Simulation summary

According to r2SCAN-L, Ag1 I5 Na4 (11-20) (space group R-3m) (t_film = 4.5 Å) has a conduction band minimum below the vacuum level of 2.27 eV.
According to HSE06, O6 Pt1 Sr1 W1 (11-20) (space group P312) (t_film = 10.5 Å) (remark: doubtful: a missing or small moment may come from starting with too little spin, or none) has a conduction band minimum below the vacuum level of 5.12 eV.
According to HSE06, La1 N2 O1 Ta1 (010) (space group Pbcm) (t_film = 11.2 Å) has an average nearest-neighbor distance of 2.066 Å, a geometric slab thickness excluding atomic radii of 10.40 Å and a smallest interatomic separation of 1.853 Å.
At the vdW-DF3-opt2 level, a two-dimensional crystal of S2 Sb2 Te1 (space group R3m) (2-layer) shows a cleaving energy of 0.44 J m⁻².
According to HSE06, the Nb_Ta defect in Ir1 Ta1 (space group I4_1/amd) (1-in-18 replacement) has a density of states N(E) averaged over approximately EF ± 0.4 eV of 0.384 states/eV per atom.
At the MACE-MPA-0 (machine-learned potential) level, Cs2SrSe2O8 (space group R-3m) shows an elastic tensor component C11 of 25.36 GPa, an elastic tensor component C12 of 42.43 GPa, an elastic tensor component C13 of 12.55 GPa, an elastic tensor component C33 of 27.36 GPa, an elastic tensor component C44 of 8.13 GPa and a highest Gamma-point phonon wavenumber of the calculated cell of 839.0 cm-1.
According to r2SCAN, Mg2 Se1 Te1 (11-20) (space group P3m1) (t_film = 11.0 Å) has a surface energy γ of 0.38 J m⁻².
At the sX-LDA level, the (11-20) surface of CsHSe (space group R3m) (16.8 Å film) (remark: doubtful: it includes the strain energy of another functional's geometry) shows a surface energy γ of 0.20 J m⁻².
According to HSE12+SOC, indium bismuthide (space group P4/nmm) has a density of states N(E) averaged over approximately EF ± 0.2 eV of 0.146 states/eV per atom.
According to HSEsol, Au1 In6 Pd5 (001) (space group P2/m) (t_film = 14.0 Å) has a WF of 4.62 eV.
At the HSE06 level, the Hg_Ga defect (site 1 of 2) in Al4 As7 Ga3 (space group I-4m2) (1-in-6 replacement) shows a calculated largest energy gap near the Fermi level of 1.413 eV and a calculated occupied-unoccupied gap of 0.000 eV.
According to PET-OMat-S+D3(BJ) (machine-learned potential), the Ga_Mg defect (site 1 of 2) in high-pressure clinoenstatite (magnesium metasilicate) (1-in-12 replacement) has a ΔE_sub of 2.50 eV.
At the r2SCAN level, a neutral C interstitial in FeNi14Si (space group P4/mmm) (32-atom cell) shows a density of states N(E) averaged over approximately EF ± 0.4 eV of 0.909 states/eV per atom, a DOS spin polarization near EF of -57.26 %, a total spin moment ms of the cell of 20.18 μB and a largest local magnetic moment (spin contribution) of 3.128 μB.
At the HSE06+D3 level, S4 Sn1 Zr1 (space group C2/c) shows a volume of 23.6 A^3/atom.
At the r2SCAN level, Au4 In8 Ti3 Zr1 (space group I4/mmm) shows a mass per unit volume of 10.30 g/cc, an average nearest-neighbor distance of 2.967 Å, a lattice parameter along the a axis of 8.698 Å, a cell parameter along the c axis of 8.269 Å, an average bond length from Ti to its 12 closest atoms of 3.016 Å and an average bond length from Zr to its 12 closest atoms of 3.054 Å.
According to HSE06+D3(BJ), C1 S1 Se1 Ta2 (space group P2/m) has a volume of 15.6 A^3/atom.
At the r2SCAN level, the (110) surface of Mg3Sc4Rh (space group P4/mmm) (9.2 Å film) shows an average nearest-neighbor distance of 2.934 Å, a geometric slab thickness excluding atomic radii of 6.973 Å and a smallest interatomic separation of 2.576 Å.
According to r2SCAN, Sn substituting for Sc in zircon-type ScVO4 (space group I41/amd) (1 in 6) has a lattice parameter along the a axis of 6.785 Å, a cell parameter along the c axis of 6.163 Å, an average bond length at the dopant site (8 nearest neighbors) of 2.268 Å and a relative change in volume per atom of 0.895 %.
According to LDA, the (100) surface of RuO2 (space group P42/mnm) (8.9 Å film) (remark: doubtful: it includes the strain energy of another functional's geometry) has a surface energy γ of 1.99 J m⁻².
According to HSE06, Al1 Ba1 Pd1 Si2 (100) (space group I-4m2) (t_film = 6.4 Å) has a WF of 3.68 eV.
According to r2SCAN, the v_Pd^× defect (site 1 of 4) in Cu1 In2 Pd9 (space group P4/mmm) (supercell size: 24 atoms) has an average nearest-neighbor outward relaxation at the defect site of -0.063 Å and a maximum host-atom displacement of 0.100 Å.
According to SevenNet-l3i5 (machine-learned potential), S1 Sc6 Se5 (space group C2/m) has a lowest optical-branch frequency at the BZ center (negative for an imaginary mode) of 50.58 cm-1.
According to r2SCAN, F1 La1 P1 Rh1 (101) (space group P4/nmm) (t_film = 10.7 Å) has a WF of 3.83 eV.
According to r2SCAN, a neutral Ge-on-Si antisite (site 1 of 4) in Sn5Ge3Si4 (space group P3m1) (36-atom cell, from the pure elements) has a defect formation enthalpy ΔHf of -0.14 eV.
At the PBEsol level, the I_S defect (site 1 of 2) in As3 S4 Sc8 Se1 (space group R-3m) (1-in-8 replacement) shows a ΔE_sub of 3.11 eV.
At the HSE06 level, C1 N1 S2 Y4 (space group P2/m) shows a calculated band gap Eg of 0.00 eV.
According to HSE06, Co1 Ru1 Sc2 (110) (space group Fm-3m) (t_film = 4.4 Å) has a calculated band gap Eg of 0.00 eV.
According to PBEsol, Hf2 Te3 (space group R-3) has a formation energy of -0.78 eV/atom.
At the r2SCAN+rVV10 level, the (110) surface of TiNiCuAl (space group F-43m) (6.2 Å film) (remark: doubtful: it includes the strain energy of another functional's geometry) shows a surface energy γ of 2.26 J m⁻².
At the PBEsol level, the (110) surface of TiTa2Nb2 (space group C2/m) (8.7 Å film) shows a surface energy γ of 2.61 J m⁻².
According to r2SCAN, Cr1 Nb4 Si3 (101) (space group I4/mcm) (t_film = 6.6 Å) (remark: doubtful) has a magnetic moment per atom of 0.21 μB per atom.
At the r2SCAN level, the Pb_In defect in In2 O7 V2 (space group C2/m) (dopant: Pb, 25%) shows a total spin moment ms of the cell of 3 μB and a largest local magnetic moment (spin contribution) of 1.152 μB.